DFT results

Formula	Space group	System	Method	Defect formation energy [eV]
InSnTe	R-3m	neutral tellurium vacancy, Te-rich regime	r²SCAN+rVV10	2.64